Calculated properties

r2SCAN predicts that the molybdenum iron boride MoFe2B in Cmcm has a net magnetization of 0.00 μB/atom.